Within collision-limit rate theory on r2SCAN-D4//ωB97X-D3(BJ), the exchange reaction YCl3(g) + AlH(CH3)2(g) → YHCl2(g) + Al(CH3)2Cl(g) (remark: not checked against measurements; no saddle was found, and the real rate may be far lower; the pair may be trapped as a complex) is found to have a log10 of an upper bound on the rate constant in cm³ molecule⁻¹ s⁻¹ (100 °C, high-pressure limit) of -17.4, a log10 of an upper bound on the rate constant in cm³ molecule⁻¹ s⁻¹ (200 °C, high-pressure limit) of -15.4, a log10 of an upper bound on the rate constant in cm³ molecule⁻¹ s⁻¹ (300 °C, high-pressure limit) of -14.2 and a log10 of an upper bound on the rate constant in cm³ molecule⁻¹ s⁻¹ (400 °C, high-pressure limit) of -13.3.
the exchange reaction Ta(CH3)2I3(g) + Al(CH3)3(g) → Ta(CH3)3I2(g) + Al(CH3)2I(g) was studied in collision-limit rate theory on PBE0-D3(BJ)//ωB97X-D3(BJ) (remark: not checked against measurements; no saddle was found, and the real rate may be far lower; one step's saddle wasn't found in DFT), where its log10 of an upper bound on the rate constant in cm³ molecule⁻¹ s⁻¹ (100 °C, high-pressure limit) equals -9.6, its log10 of an upper bound on the rate constant in cm³ molecule⁻¹ s⁻¹ (200 °C, high-pressure limit) equals -9.5, its log10 of an upper bound on the rate constant in cm³ molecule⁻¹ s⁻¹ (300 °C, high-pressure limit) equals -9.5 and its log10 of an upper bound on the rate constant in cm³ molecule⁻¹ s⁻¹ (400 °C, high-pressure limit) equals -9.4.
Within collision-limit rate theory on ωB97M-V//ωB97X-D3(BJ), the formation of RhH2(SiHCl2)(PF3)3 from RhH(PF3)3 and SiH2Cl2 by gas-phase oxidative addition (remark: this method missed its lab check on rates; no saddle was found, and the real rate may be far lower; may be far slower at low pressure) is found to have a log10 of an upper bound on the rate constant in cm³ molecule⁻¹ s⁻¹ (100 °C, high-pressure limit) of -9.6, a log10 of an upper bound on the rate constant in cm³ molecule⁻¹ s⁻¹ (200 °C, high-pressure limit) of -9.6, a log10 of an upper bound on the rate constant in cm³ molecule⁻¹ s⁻¹ (300 °C, high-pressure limit) of -9.5 and a log10 of an upper bound on the rate constant in cm³ molecule⁻¹ s⁻¹ (400 °C, high-pressure limit) of -9.5.
the protolytic elimination of HCl from NbH3Cl2 + H2 to form NbH4Cl in the gas phase was studied in collision-limit rate theory on r2SCAN-D4//ωB97X-D3(BJ) (remark: the same calculation in ωB97M-V missed its lab check on rates; no saddle was found, and the real rate may be far lower), where its log10 of an upper bound on the rate constant in cm³ molecule⁻¹ s⁻¹ (100 °C, high-pressure limit) equals -37.1, its log10 of an upper bound on the rate constant in cm³ molecule⁻¹ s⁻¹ (200 °C, high-pressure limit) equals -30.8, its log10 of an upper bound on the rate constant in cm³ molecule⁻¹ s⁻¹ (300 °C, high-pressure limit) equals -26.7 and its log10 of an upper bound on the rate constant in cm³ molecule⁻¹ s⁻¹ (400 °C, high-pressure limit) equals -23.9.
Within collision-limit rate theory on PW6B95-D3(BJ)//ωB97X-D3(BJ), the gas-phase ligand exchange Cu(dmap)2 + SiH3N(CH3)2 → Cu(N(CH3)2)(dmap) + SiH3OCH(CH2N(CH3)2)(CH3) (dmap: 1-dimethylamino-2-propoxide) (remark: not checked against measurements; no saddle was found, and the real rate may be far lower; a second search found a slower path, over a saddle) is found to have a log10 of an upper bound on the rate constant in cm³ molecule⁻¹ s⁻¹ (100 °C, high-pressure limit) of -14.7, a log10 of an upper bound on the rate constant in cm³ molecule⁻¹ s⁻¹ (200 °C, high-pressure limit) of -13.3, a log10 of an upper bound on the rate constant in cm³ molecule⁻¹ s⁻¹ (300 °C, high-pressure limit) of -12.3 and a log10 of an upper bound on the rate constant in cm³ molecule⁻¹ s⁻¹ (400 °C, high-pressure limit) of -11.7.
Within collision-limit rate theory on CCSD(T)//ωB97X-D3(BJ), the exchange reaction Ti(CH3)2Br2(g) + Al(CH3)3(g) → Ti(CH3)3Br(g) + Al(CH3)2Br(g) (remark: not checked against measurements; no saddle was found, and the real rate may be far lower) is found to have a log10 of an upper bound on the rate constant in cm³ molecule⁻¹ s⁻¹ (100 °C, high-pressure limit) of -12.1, a log10 of an upper bound on the rate constant in cm³ molecule⁻¹ s⁻¹ (200 °C, high-pressure limit) of -11.3, a log10 of an upper bound on the rate constant in cm³ molecule⁻¹ s⁻¹ (300 °C, high-pressure limit) of -10.8 and a log10 of an upper bound on the rate constant in cm³ molecule⁻¹ s⁻¹ (400 °C, high-pressure limit) of -10.5.
the gas-phase ligand exchange TaH3I2 + BH3 → TaH4I + BH2I was studied in collision-limit rate theory on r2SCAN-D4//ωB97X-D3(BJ) (remark: not checked against measurements; no saddle was found, and the real rate may be far lower; the pair may be trapped as a complex), where its log10 of an upper bound on the rate constant in cm³ molecule⁻¹ s⁻¹ (100 °C, high-pressure limit) equals -25.5, its log10 of an upper bound on the rate constant in cm³ molecule⁻¹ s⁻¹ (200 °C, high-pressure limit) equals -21.9, its log10 of an upper bound on the rate constant in cm³ molecule⁻¹ s⁻¹ (300 °C, high-pressure limit) equals -19.5 and its log10 of an upper bound on the rate constant in cm³ molecule⁻¹ s⁻¹ (400 °C, high-pressure limit) equals -17.8.
the protolytic elimination of HBr from ScBr3 + CH3SH to form Sc(CH3S)Br2 in the gas phase was studied in collision-limit rate theory on PBE0-D3(BJ)//ωB97X-D3(BJ) (remark: the same calculation in ωB97M-V missed its lab check on rates; no saddle was found, and the real rate may be far lower), where its log10 of an upper bound on the rate constant in cm³ molecule⁻¹ s⁻¹ (100 °C, high-pressure limit) equals -20.0, its log10 of an upper bound on the rate constant in cm³ molecule⁻¹ s⁻¹ (200 °C, high-pressure limit) equals -17.8, its log10 of an upper bound on the rate constant in cm³ molecule⁻¹ s⁻¹ (300 °C, high-pressure limit) equals -16.4 and its log10 of an upper bound on the rate constant in cm³ molecule⁻¹ s⁻¹ (400 °C, high-pressure limit) equals -15.4.
the protolytic elimination of HCl from Mo(NH2)3Cl2 + NH3 to form Mo(NH2)4Cl in the gas phase was studied in collision-limit rate theory on PW6B95-D3(BJ)//ωB97X-D3(BJ) (remark: the same calculation in ωB97M-V missed its lab check on rates; no saddle was found, and the real rate may be far lower; a second search found a slower path, over a saddle), where its log10 of an upper bound on the rate constant in cm³ molecule⁻¹ s⁻¹ (100 °C, high-pressure limit) equals -19.9, its log10 of an upper bound on the rate constant in cm³ molecule⁻¹ s⁻¹ (200 °C, high-pressure limit) equals -17.4, its log10 of an upper bound on the rate constant in cm³ molecule⁻¹ s⁻¹ (300 °C, high-pressure limit) equals -15.8 and its log10 of an upper bound on the rate constant in cm³ molecule⁻¹ s⁻¹ (400 °C, high-pressure limit) equals -14.6.
Within collision theory for hard spheres 5 Å across, the gas-phase activation of SiHCl3 by Ru(tmm)(CO)2 leading to the oxidative addition product RuH(SiCl3)(tmm)(CO)2 (tmm: trimethylenemethane) (remark: not checked against measurements; no saddle was found, and the real rate may be far lower; may be far slower at low pressure) is found to have a log10 of an upper bound on the rate constant in cm³ molecule⁻¹ s⁻¹ (100 °C, high-pressure limit) of -9.6, a log10 of an upper bound on the rate constant in cm³ molecule⁻¹ s⁻¹ (200 °C, high-pressure limit) of -9.6, a log10 of an upper bound on the rate constant in cm³ molecule⁻¹ s⁻¹ (300 °C, high-pressure limit) of -9.5 and a log10 of an upper bound on the rate constant in cm³ molecule⁻¹ s⁻¹ (400 °C, high-pressure limit) of -9.5.
Within collision-limit rate theory on PBE0-D3(BJ)//ωB97X-D3(BJ), the gas-phase protolysis ScH2Br + H2 → ScH3 + HBr (remark: the same calculation in ωB97M-V missed its lab check on rates; no saddle was found, and the real rate may be far lower) is found to have a log10 of an upper bound on the rate constant in cm³ molecule⁻¹ s⁻¹ (100 °C, high-pressure limit) of -39.8, a log10 of an upper bound on the rate constant in cm³ molecule⁻¹ s⁻¹ (200 °C, high-pressure limit) of -33.2, a log10 of an upper bound on the rate constant in cm³ molecule⁻¹ s⁻¹ (300 °C, high-pressure limit) of -29.0 and a log10 of an upper bound on the rate constant in cm³ molecule⁻¹ s⁻¹ (400 °C, high-pressure limit) of -26.0.
Within collision-limit rate theory on PBE0-D3(BJ)//ωB97X-D3(BJ), the gas-phase abstraction Si(CH3)3(N(CH3)2) + Br → Si(CH2)(CH3)2(N(CH3)2) + HBr (remark: no saddle was found, and the real rate may be far lower) is found to have a log10 of an upper bound on the rate constant in cm³ molecule⁻¹ s⁻¹ (100 °C, high-pressure limit) of -15.2, a log10 of an upper bound on the rate constant in cm³ molecule⁻¹ s⁻¹ (200 °C, high-pressure limit) of -13.6, a log10 of an upper bound on the rate constant in cm³ molecule⁻¹ s⁻¹ (300 °C, high-pressure limit) of -12.6 and a log10 of an upper bound on the rate constant in cm³ molecule⁻¹ s⁻¹ (400 °C, high-pressure limit) of -11.8.
Within collision theory for hard spheres 5 Å across, the protolytic elimination of HCl from ScCl2F + HF to form ScClF2 in the gas phase (remark: not checked against measurements; no saddle was found, and the real rate may be far lower) is found to have a log10 of an upper bound on the rate constant in cm³ molecule⁻¹ s⁻¹ (100 °C, high-pressure limit) of -9.3, a log10 of an upper bound on the rate constant in cm³ molecule⁻¹ s⁻¹ (200 °C, high-pressure limit) of -9.2, a log10 of an upper bound on the rate constant in cm³ molecule⁻¹ s⁻¹ (300 °C, high-pressure limit) of -9.2 and a log10 of an upper bound on the rate constant in cm³ molecule⁻¹ s⁻¹ (400 °C, high-pressure limit) of -9.2.
the exchange reaction Hf(CH3)2I2(g) + Al(CH3)3(g) → Hf(CH3)3I(g) + Al(CH3)2I(g) was studied in collision-limit rate theory on PW6B95-D3(BJ)//ωB97X-D3(BJ) (remark: not checked against measurements; no saddle was found, and the real rate may be far lower), where its log10 of an upper bound on the rate constant in cm³ molecule⁻¹ s⁻¹ (100 °C, high-pressure limit) equals -13.2, its log10 of an upper bound on the rate constant in cm³ molecule⁻¹ s⁻¹ (200 °C, high-pressure limit) equals -12.3, its log10 of an upper bound on the rate constant in cm³ molecule⁻¹ s⁻¹ (300 °C, high-pressure limit) equals -11.6 and its log10 of an upper bound on the rate constant in cm³ molecule⁻¹ s⁻¹ (400 °C, high-pressure limit) equals -11.1.
Within collision-limit rate theory on PBE0-D3(BJ)//ωB97X-D3(BJ), the protolysis reaction YCl3(g) + (CH3)3CNH2(g) → Y((CH3)3CNH)Cl2(g) + HCl(g) (remark: the same calculation in ωB97M-V missed its lab check on rates; no saddle was found, and the real rate may be far lower; the pair may be trapped as a complex) is found to have a log10 of an upper bound on the rate constant in cm³ molecule⁻¹ s⁻¹ (100 °C, high-pressure limit) of -25.5, a log10 of an upper bound on the rate constant in cm³ molecule⁻¹ s⁻¹ (200 °C, high-pressure limit) of -22.3, a log10 of an upper bound on the rate constant in cm³ molecule⁻¹ s⁻¹ (300 °C, high-pressure limit) of -20.1 and a log10 of an upper bound on the rate constant in cm³ molecule⁻¹ s⁻¹ (400 °C, high-pressure limit) of -18.6.
the exchange reaction TiHBr3(g) + BH3(g) → TiH2Br2(g) + BH2Br(g) was studied in collision-limit rate theory on PBE0-D3(BJ)//ωB97X-D3(BJ) (remark: not checked against measurements; no saddle was found, and the real rate may be far lower; the pair may be trapped as a complex), where its log10 of an upper bound on the rate constant in cm³ molecule⁻¹ s⁻¹ (100 °C, high-pressure limit) equals -23.4, its log10 of an upper bound on the rate constant in cm³ molecule⁻¹ s⁻¹ (200 °C, high-pressure limit) equals -20.1, its log10 of an upper bound on the rate constant in cm³ molecule⁻¹ s⁻¹ (300 °C, high-pressure limit) equals -17.9 and its log10 of an upper bound on the rate constant in cm³ molecule⁻¹ s⁻¹ (400 °C, high-pressure limit) equals -16.4.
Within collision-limit rate theory on CCSD(T)//ωB97X-D3(BJ), the exchange reaction Al(C2H5)Cl2(g) + Zn(C2H5)2(g) → Al(C2H5)2Cl(g) + Zn(C2H5)Cl(g) (remark: not checked against measurements; no saddle was found, and the real rate may be far lower) is found to have a log10 of an upper bound on the rate constant in cm³ molecule⁻¹ s⁻¹ (100 °C, high-pressure limit) of -10.3, a log10 of an upper bound on the rate constant in cm³ molecule⁻¹ s⁻¹ (200 °C, high-pressure limit) of -10.3, a log10 of an upper bound on the rate constant in cm³ molecule⁻¹ s⁻¹ (300 °C, high-pressure limit) of -10.2 and a log10 of an upper bound on the rate constant in cm³ molecule⁻¹ s⁻¹ (400 °C, high-pressure limit) of -10.2.
the gas-phase ligand exchange TiHCl3 + AlH3 → TiH2Cl2 + AlH2Cl was studied in collision-limit rate theory on PBE0-D3(BJ)//ωB97X-D3(BJ) (remark: not checked against measurements; no saddle was found, and the real rate may be far lower), where its log10 of an upper bound on the rate constant in cm³ molecule⁻¹ s⁻¹ (100 °C, high-pressure limit) equals -13.4, its log10 of an upper bound on the rate constant in cm³ molecule⁻¹ s⁻¹ (200 °C, high-pressure limit) equals -12.3, its log10 of an upper bound on the rate constant in cm³ molecule⁻¹ s⁻¹ (300 °C, high-pressure limit) equals -11.5 and its log10 of an upper bound on the rate constant in cm³ molecule⁻¹ s⁻¹ (400 °C, high-pressure limit) equals -11.0.
the exchange reaction AlHF2(g) + BH3(g) → AlH2F(g) + BH2F(g) was studied in collision-limit rate theory on CCSD(T)//ωB97X-D3(BJ) (remark: not checked against measurements; no saddle was found, and the real rate may be far lower; the pair may be trapped as a complex), where its log10 of an upper bound on the rate constant in cm³ molecule⁻¹ s⁻¹ (100 °C, high-pressure limit) equals -14.5, its log10 of an upper bound on the rate constant in cm³ molecule⁻¹ s⁻¹ (200 °C, high-pressure limit) equals -13.3, its log10 of an upper bound on the rate constant in cm³ molecule⁻¹ s⁻¹ (300 °C, high-pressure limit) equals -12.4 and its log10 of an upper bound on the rate constant in cm³ molecule⁻¹ s⁻¹ (400 °C, high-pressure limit) equals -11.9.
Within collision-limit rate theory on PW6B95-D3(BJ)//ωB97X-D3(BJ), the exchange reaction NbH3F2(g) + BH3(g) → NbH4F(g) + BH2F(g) (remark: not checked against measurements; no saddle was found, and the real rate may be far lower; one step's saddle wasn't found in DFT; the pair may be trapped as a complex) is found to have a log10 of an upper bound on the rate constant in cm³ molecule⁻¹ s⁻¹ (100 °C, high-pressure limit) of -18.8, a log10 of an upper bound on the rate constant in cm³ molecule⁻¹ s⁻¹ (200 °C, high-pressure limit) of -16.5, a log10 of an upper bound on the rate constant in cm³ molecule⁻¹ s⁻¹ (300 °C, high-pressure limit) of -15.0 and a log10 of an upper bound on the rate constant in cm³ molecule⁻¹ s⁻¹ (400 °C, high-pressure limit) of -13.9.
Within collision-limit rate theory on r2SCAN-D4//ωB97X-D3(BJ), the gas-phase ligand exchange AlH(CH3CH(CH3)O)(CH3) + BH3 → AlH2(CH3CH(CH3)O) + BH2CH3 (remark: not checked against measurements; no saddle was found, and the real rate may be far lower; the pair may be trapped as a complex) is found to have a log10 of an upper bound on the rate constant in cm³ molecule⁻¹ s⁻¹ (100 °C, high-pressure limit) of -9.2, a log10 of an upper bound on the rate constant in cm³ molecule⁻¹ s⁻¹ (200 °C, high-pressure limit) of -9.2, a log10 of an upper bound on the rate constant in cm³ molecule⁻¹ s⁻¹ (300 °C, high-pressure limit) of -9.1 and a log10 of an upper bound on the rate constant in cm³ molecule⁻¹ s⁻¹ (400 °C, high-pressure limit) of -9.1.
Within collision-limit rate theory on ωB97M-V//ωB97X-D3(BJ), the protolytic elimination of HCl from ZrH2Cl2 + H2 to form ZrH3Cl in the gas phase (remark: this method missed its lab check on rates; no saddle was found, and the real rate may be far lower) is found to have a log10 of an upper bound on the rate constant in cm³ molecule⁻¹ s⁻¹ (100 °C, high-pressure limit) of -36.9, a log10 of an upper bound on the rate constant in cm³ molecule⁻¹ s⁻¹ (200 °C, high-pressure limit) of -30.8, a log10 of an upper bound on the rate constant in cm³ molecule⁻¹ s⁻¹ (300 °C, high-pressure limit) of -26.9 and a log10 of an upper bound on the rate constant in cm³ molecule⁻¹ s⁻¹ (400 °C, high-pressure limit) of -24.1.
Within collision-limit rate theory on PBE0-D3(BJ)//ωB97X-D3(BJ), the protolytic elimination of HCl from ZrH3Cl + H2 to form ZrH4 in the gas phase (remark: the same calculation in ωB97M-V missed its lab check on rates; no saddle was found, and the real rate may be far lower) is found to have a log10 of an upper bound on the rate constant in cm³ molecule⁻¹ s⁻¹ (100 °C, high-pressure limit) of -38.5, a log10 of an upper bound on the rate constant in cm³ molecule⁻¹ s⁻¹ (200 °C, high-pressure limit) of -32.2, a log10 of an upper bound on the rate constant in cm³ molecule⁻¹ s⁻¹ (300 °C, high-pressure limit) of -28.1 and a log10 of an upper bound on the rate constant in cm³ molecule⁻¹ s⁻¹ (400 °C, high-pressure limit) of -25.3.
the exchange reaction Zr(CH3)3Cl(g) + Al(CH3)3(g) → Zr(CH3)4(g) + Al(CH3)2Cl(g) was studied in collision-limit rate theory on PW6B95-D3(BJ)//ωB97X-D3(BJ) (remark: not checked against measurements; no saddle was found, and the real rate may be far lower), where its log10 of an upper bound on the rate constant in cm³ molecule⁻¹ s⁻¹ (100 °C, high-pressure limit) equals -15.0, its log10 of an upper bound on the rate constant in cm³ molecule⁻¹ s⁻¹ (200 °C, high-pressure limit) equals -13.6, its log10 of an upper bound on the rate constant in cm³ molecule⁻¹ s⁻¹ (300 °C, high-pressure limit) equals -12.7 and its log10 of an upper bound on the rate constant in cm³ molecule⁻¹ s⁻¹ (400 °C, high-pressure limit) equals -12.1.
Within collision-limit rate theory on ωB97M-V//ωB97X-D3(BJ), the exchange reaction MoH(O)2Cl(g) + BH3(g) → MoH2(O)2(g) + BH2Cl(g) (remark: not checked against measurements; no saddle was found, and the real rate may be far lower; the pair may be trapped as a complex) is found to have a log10 of an upper bound on the rate constant in cm³ molecule⁻¹ s⁻¹ (100 °C, high-pressure limit) of -15.7, a log10 of an upper bound on the rate constant in cm³ molecule⁻¹ s⁻¹ (200 °C, high-pressure limit) of -14.3, a log10 of an upper bound on the rate constant in cm³ molecule⁻¹ s⁻¹ (300 °C, high-pressure limit) of -13.3 and a log10 of an upper bound on the rate constant in cm³ molecule⁻¹ s⁻¹ (400 °C, high-pressure limit) of -12.7.
Within collision-limit rate theory on CCSD(T)//ωB97X-D3(BJ), the formation of PtH(GeH3)(CH3)2(CO) from Pt(CH3)2(CO) and GeH4 by gas-phase oxidative addition (remark: the same calculation in ωB97M-V missed its lab check on rates; no saddle was found, and the real rate may be far lower; a species has a lower, rearranged form; may be far slower at low pressure; the bond is only partly broken in the product) is found to have a log10 of an upper bound on the rate constant in cm³ molecule⁻¹ s⁻¹ (100 °C, high-pressure limit) of -9.5, a log10 of an upper bound on the rate constant in cm³ molecule⁻¹ s⁻¹ (200 °C, high-pressure limit) of -9.5, a log10 of an upper bound on the rate constant in cm³ molecule⁻¹ s⁻¹ (300 °C, high-pressure limit) of -9.4 and a log10 of an upper bound on the rate constant in cm³ molecule⁻¹ s⁻¹ (400 °C, high-pressure limit) of -9.4.
the protolytic elimination of HCl from In(OH)2Cl + H2O to form In(OH)3 in the gas phase was studied in collision-limit rate theory on CCSD(T)//ωB97X-D3(BJ) (remark: the same calculation in ωB97M-V missed its lab check on rates; no saddle was found, and the real rate may be far lower), where its log10 of an upper bound on the rate constant in cm³ molecule⁻¹ s⁻¹ (100 °C, high-pressure limit) equals -21.1, its log10 of an upper bound on the rate constant in cm³ molecule⁻¹ s⁻¹ (200 °C, high-pressure limit) equals -18.6, its log10 of an upper bound on the rate constant in cm³ molecule⁻¹ s⁻¹ (300 °C, high-pressure limit) equals -17.0 and its log10 of an upper bound on the rate constant in cm³ molecule⁻¹ s⁻¹ (400 °C, high-pressure limit) equals -15.8.
the gas-phase protolysis AlCl3 + CH3SH → Al(CH3S)Cl2 + HCl was studied in collision-limit rate theory on r2SCAN-D4//ωB97X-D3(BJ) (remark: the same calculation in ωB97M-V missed its lab check on rates; no saddle was found, and the real rate may be far lower), where its log10 of an upper bound on the rate constant in cm³ molecule⁻¹ s⁻¹ (100 °C, high-pressure limit) equals -16.1, its log10 of an upper bound on the rate constant in cm³ molecule⁻¹ s⁻¹ (200 °C, high-pressure limit) equals -14.8, its log10 of an upper bound on the rate constant in cm³ molecule⁻¹ s⁻¹ (300 °C, high-pressure limit) equals -13.9 and its log10 of an upper bound on the rate constant in cm³ molecule⁻¹ s⁻¹ (400 °C, high-pressure limit) equals -13.3.
Within collision-limit rate theory on ωB97M-V//ωB97X-D3(BJ), the gas-phase abstraction reaction Al(CH3CH(CH3)O)(CH3)2 + Br → Al(CH3C(CH3)O)(CH3)2 + HBr (remark: no saddle was found, and the real rate may be far lower; the pair may be trapped as a complex) is found to have a log10 of an upper bound on the rate constant in cm³ molecule⁻¹ s⁻¹ (100 °C, high-pressure limit) of -11.8, a log10 of an upper bound on the rate constant in cm³ molecule⁻¹ s⁻¹ (200 °C, high-pressure limit) of -10.9, a log10 of an upper bound on the rate constant in cm³ molecule⁻¹ s⁻¹ (300 °C, high-pressure limit) of -10.3 and a log10 of an upper bound on the rate constant in cm³ molecule⁻¹ s⁻¹ (400 °C, high-pressure limit) of -10.0.
the gas-phase insertion WBr5 + GeH2 → W(GeH2Br)Br4 was studied in collision theory for hard spheres 5 Å across (remark: not checked against measurements; no saddle was found, and the real rate may be far lower; may be far slower at low pressure), where its log10 of an upper bound on the rate constant in cm³ molecule⁻¹ s⁻¹ (100 °C, high-pressure limit) equals -9.6, its log10 of an upper bound on the rate constant in cm³ molecule⁻¹ s⁻¹ (200 °C, high-pressure limit) equals -9.5, its log10 of an upper bound on the rate constant in cm³ molecule⁻¹ s⁻¹ (300 °C, high-pressure limit) equals -9.5 and its log10 of an upper bound on the rate constant in cm³ molecule⁻¹ s⁻¹ (400 °C, high-pressure limit) equals -9.4.
Within collision-limit rate theory on PBE0-D3(BJ)//ωB97X-D3(BJ), the exchange reaction GaH2(C2H5)(g) + AlH3(g) → GaH3(g) + AlH2(C2H5)(g) (remark: not checked against measurements; no saddle was found, and the real rate may be far lower; the pair may be trapped as a complex) is found to have a log10 of an upper bound on the rate constant in cm³ molecule⁻¹ s⁻¹ (100 °C, high-pressure limit) of -9.4, a log10 of an upper bound on the rate constant in cm³ molecule⁻¹ s⁻¹ (200 °C, high-pressure limit) of -9.3, a log10 of an upper bound on the rate constant in cm³ molecule⁻¹ s⁻¹ (300 °C, high-pressure limit) of -9.3 and a log10 of an upper bound on the rate constant in cm³ molecule⁻¹ s⁻¹ (400 °C, high-pressure limit) of -9.3.
Within collision-limit rate theory on ωB97M-V//ωB97X-D3(BJ), the gas-phase ligand exchange ScCp2Cl + Zn(C2H5)2 → Sc(C2H5)Cp2 + Zn(C2H5)Cl (remark: not checked against measurements; no saddle was found, and the real rate may be far lower) is found to have a log10 of an upper bound on the rate constant in cm³ molecule⁻¹ s⁻¹ (100 °C, high-pressure limit) of -18.7, a log10 of an upper bound on the rate constant in cm³ molecule⁻¹ s⁻¹ (200 °C, high-pressure limit) of -16.9, a log10 of an upper bound on the rate constant in cm³ molecule⁻¹ s⁻¹ (300 °C, high-pressure limit) of -15.7 and a log10 of an upper bound on the rate constant in cm³ molecule⁻¹ s⁻¹ (400 °C, high-pressure limit) of -14.9.